Calculated properties

DFT (r2SCAN) gives La<sub>2</sub>PtSi<sub>3</sub> in Fmmm an E<sub>form</sub> of -1.10 eV atom⁻¹.

r²SCAN+rVV10 gives Cs3Sm2TbSe6 in C2/m an E<sub>form</sub> of -2.04 eV atom⁻¹.

r²SCAN+U gives CaTi<sub>2</sub>O<sub>4</sub> in Pnma an E<sub>form</sub> of -3.27 eV atom⁻¹.

DFT (r2SCAN) gives Zr2GeN in P63/mmc an E<sub>form</sub> of -1.28 eV atom⁻¹.

r²SCAN+U predicts that BiNiAtO6 in P-31c has an E<sub>form</sub> of -0.81 eV atom⁻¹.

DFT (r2SCAN) gives TaZn<sub>2</sub>Al<sub>5</sub> in C2/m an E<sub>form</sub> of -0.09 eV atom⁻¹.

DFT (r2SCAN) predicts that TaNi<sub>9</sub>Sn<sub>2</sub> in P4/mmm has an E<sub>form</sub> of -0.21 eV atom⁻¹.

DFT (r2SCAN) predicts that Zr<sub>2</sub>Ir<sub>3</sub>Ga<sub>9</sub> in Cmcm has an E<sub>form</sub> of -0.62 eV atom⁻¹.

DFT (r2SCAN) predicts that SrAg3Al2 in Pnma has an E<sub>form</sub> of -0.28 eV atom⁻¹.

r²SCAN+rVV10 predicts that Cs<sub>3</sub>LaAc<sub>2</sub>S<sub>6</sub> in C2/m has an E<sub>form</sub> of -2.19 eV atom⁻¹.

DFT (r2SCAN) predicts that GaTi<sub>5</sub>Se<sub>8</sub> in P1 has an E<sub>form</sub> of -1.22 eV atom⁻¹.

DFT (r2SCAN) gives TiIr2Zn in P4/mmm an E<sub>form</sub> of -0.76 eV atom⁻¹.

r²SCAN+rVV10 gives Se<sub>2</sub>IBr in C2/c an E<sub>form</sub> of 0.03 eV atom⁻¹.

DFT (r2SCAN) gives Cs<sub>2</sub>Si(OH)<sub>6</sub> in R-3 an E<sub>form</sub> of -1.60 eV atom⁻¹.

DFT (r2SCAN) predicts that Ca2Y2Zn3 in R-3m has an E<sub>form</sub> of -0.23 eV atom⁻¹.

r²SCAN+rVV10 gives Rb<sub>3</sub>Pa<sub>2</sub>Se<sub>5</sub>Cl<sub>2</sub> in I4/mmm an E<sub>form</sub> of -1.77 eV atom⁻¹.

DFT (r2SCAN) gives Li<sub>2</sub>AcPuO<sub>6</sub> in R-3 an E<sub>form</sub> of -2.73 eV atom⁻¹.

DFT (r2SCAN) gives NiGa<sub>4</sub>Al in I4/mcm an E<sub>form</sub> of -0.19 eV atom⁻¹.

r²SCAN+rVV10 gives TbRbTe4 in P4/nbm an E<sub>form</sub> of -1.12 eV atom⁻¹.

r²SCAN+rVV10 predicts that CsAgCdBr<sub>4</sub> in P2<sub>1</sub>/m has an E<sub>form</sub> of -1.14 eV atom⁻¹.

DFT (r2SCAN) predicts that Pd<sub>6</sub>Cu<sub>5</sub>Sb in Cmmm has an E<sub>form</sub> of -0.23 eV atom⁻¹.

r²SCAN+rVV10 gives magnesium indium sulfide in I-42m an E<sub>form</sub> of -0.99 eV atom⁻¹.

DFT (r2SCAN) gives CrFeAlB<sub>2</sub> in Amm2 an E<sub>form</sub> of -0.34 eV atom⁻¹.

DFT (r2SCAN) gives Mg<sub>14</sub>CrSn in Amm2 an E<sub>form</sub> of 0.01 eV atom⁻¹.

r²SCAN+rVV10 predicts that C<sub>8</sub>H<sub>8</sub>N<sub>2</sub>O<sub>4</sub>S<sub>2</sub> in P2<sub>1</sub>/c has an E<sub>form</sub> of -0.33 eV atom⁻¹.

r²SCAN+U+rVV10 gives KTl<sub>3</sub>Co<sub>2</sub>Cl<sub>8</sub> in P-3m1 an E<sub>form</sub> of -1.21 eV atom⁻¹.

DFT (r2SCAN) gives SrMg<sub>2</sub>Zn<sub>3</sub> in Cmcm an E<sub>form</sub> of -0.16 eV atom⁻¹.

DFT (r2SCAN) gives RbNaV<sub>2</sub>O<sub>6</sub> in C2/c an E<sub>form</sub> of -2.53 eV atom⁻¹.

DFT (r2SCAN) predicts that Ca<sub>2</sub>Cu<sub>3</sub>Ga in P6<sub>3</sub>/mmc has an E<sub>form</sub> of -0.23 eV atom⁻¹.

r²SCAN+U+rVV10 predicts that TlMn2Br6 in P-31m has an E<sub>form</sub> of -1.02 eV atom⁻¹.

DFT (r2SCAN) gives Co<sub>3</sub>GaGe<sub>2</sub> in P6/mmm an E<sub>form</sub> of -0.12 eV atom⁻¹.

r²SCAN+rVV10 gives TlInBr<sub>4</sub> in P2/c an E<sub>form</sub> of -0.98 eV atom⁻¹.